Crystal	Space group	Theory	Remark	Result
AlC2Zr3 MAX phase	-	r²SCAN + spin-orbit coupling	The undoped crystal's own electrons and holes change the coefficient by 10 μV/K or more up to 10²¹ per cm³ at 300 K, up to 10²¹ at 600 K and up to 10²¹ at 900 K, and the second set's often at heavier doping and lower temperature too. Those values hang on the overlap, and on giving electrons and holes the same relaxation time. r2SCAN can close a real gap. HSE06 gives these bands no gap	Seebeck coefficient along c at zero doping and T = 300 K -3 μV K⁻¹; Seebeck coefficient along c at zero doping and T = 600 K -6 μV K⁻¹; Seebeck coefficient along c at zero doping and T = 900 K -12 μV K⁻¹
Au2HfTe3	C2/m	HSE06 + spin-orbit coupling	-	thermoelectric power of the undoped crystal at 600 K -58 μV K⁻¹; thermoelectric power of the undoped crystal at 900 K -53 μV K⁻¹
AsGe3P2	No. 12	r²SCAN + spin-orbit coupling	The undoped crystal's own electrons and holes change the coefficient by 10 μV/K or more up to 10¹⁹ per cm³ at 900 K, and the second set's often at heavier doping and lower temperature too. Those values hang on the gap, and on giving electrons and holes the same relaxation time. r2SCAN usually makes a gap too narrow. HSE06 gives these bands a gap of 1.07 eV	thermoelectric power of the undoped crystal at 600 K -34 μV K⁻¹; thermoelectric power of the undoped crystal at 900 K -56 μV K⁻¹
SrSnOTe	Pnma	r²SCAN + spin-orbit coupling	-	thermoelectric power of the undoped crystal at 600 K 31 μV K⁻¹
Mg2HgZn2Se5	I-4m2	HSE06 + spin-orbit coupling	-	thermopower S (undoped, a direction, 900 K) -642 μV K⁻¹; Seebeck coefficient along c at zero doping and T = 900 K -1050 μV K⁻¹
PdO2	Pnnm	HSE06 + spin-orbit coupling	-	thermopower S (undoped, a direction, 600 K) -685 μV K⁻¹; thermopower S (undoped, a direction, 900 K) -569 μV K⁻¹; undoped b-axis Seebeck coefficient at 600 K -290 μV K⁻¹; undoped b-axis Seebeck coefficient at 900 K -291 μV K⁻¹; Seebeck coefficient along c at zero doping and T = 600 K -472 μV K⁻¹; Seebeck coefficient along c at zero doping and T = 900 K -445 μV K⁻¹
BBa2N3Sr	No. 123	HSE06 + spin-orbit coupling	-	thermopower S (undoped, a direction, 900 K) -692 μV K⁻¹; Seebeck coefficient along c at zero doping and T = 900 K 566 μV K⁻¹
ordered W0.25Mo0.75S2	No. 187	r²SCAN + spin-orbit coupling	The undoped crystal's own electrons and holes change the coefficient by 10 μV/K or more up to 10¹⁸ per cm³ at 900 K, and the second set's often at heavier doping and lower temperature too. Those values hang on the gap, and on giving electrons and holes the same relaxation time. r2SCAN usually makes a gap too narrow	Seebeck coefficient along c at zero doping and T = 600 K -270 μV K⁻¹
PdSe6Ta2	No. 12	r²SCAN + spin-orbit coupling	The undoped crystal's own electrons and holes change the coefficient by 10 μV/K or more up to 10²⁰ per cm³ at 300 K, up to 10²⁰ at 600 K and up to 10²¹ at 900 K, and the second set's often at heavier doping and lower temperature too. Those values, of which some even have their sign reversed, hang on the overlap, and on giving electrons and holes the same relaxation time. r2SCAN can close a real gap	thermopower S at 900 K (undoped, direction of third-highest electrical conductivity) 6 μV K⁻¹
Al2BaGe2	No. 62	r²SCAN + spin-orbit coupling	The undoped crystal's own electrons and holes change the coefficient by 10 μV/K or more up to 10²⁰ per cm³ at 300 K, up to 10²⁰ at 600 K and up to 10²⁰ at 900 K, and the second set's often at heavier doping and lower temperature too. Those values, of which some even have their sign reversed, hang on the overlap, and on giving electrons and holes the same relaxation time. r2SCAN can close a real gap. HSE06 gives these bands no gap	undoped b-axis Seebeck coefficient at room temperature -16 μV K⁻¹
Ba3Li4Sn8	No. 12	HSE06 + spin-orbit coupling	-	thermopower S at room temperature (undoped, direction of third-highest electrical conductivity) -9 μV K⁻¹; thermopower S at 600 K (undoped, direction of third-highest electrical conductivity) -2 μV K⁻¹
YWC2	Pnma	r²SCAN + spin-orbit coupling	The undoped crystal's own electrons and holes change the coefficient by 10 μV/K or more up to 10²¹ per cm³ at 300 K, up to 10²¹ at 600 K and up to 10²¹ at 900 K, and the second set's often at heavier doping and lower temperature too. Those values, of which some even have their sign reversed, hang on the overlap, and on giving electrons and holes the same relaxation time. r2SCAN can close a real gap. HSE06 gives these bands no gap	Seebeck coefficient along c at zero doping and T = 900 K -32 μV K⁻¹
CuFNb2O6Sr	No. 119	HSE06 + spin-orbit coupling	-	thermoelectric power of the undoped crystal at 600 K -1029 μV K⁻¹
ordered BaZr0.5Ti0.5S3	No. 166	HSE06 + spin-orbit coupling	-	thermoelectric power of the undoped crystal at room temperature -448 μV K⁻¹
SiSrZn	No. 194	r²SCAN + spin-orbit coupling	The undoped crystal's own electrons and holes change the coefficient by 10 μV/K or more up to 10²⁰ per cm³ at 300 K, up to 10²⁰ at 600 K and up to 10²¹ at 900 K, and the second set's often at heavier doping and lower temperature too. Those values, of which some even have their sign reversed, hang on the overlap, and on giving electrons and holes the same relaxation time. r2SCAN can close a real gap. HSE06 gives these bands no gap	thermoelectric power of the undoped crystal at room temperature -8 μV K⁻¹; thermoelectric power of the undoped crystal at 900 K -7 μV K⁻¹
ordered Hf0.5Ti0.5S3	No. 6	HSE06 + spin-orbit coupling	-	thermoelectric power of the undoped crystal at 900 K 18 μV K⁻¹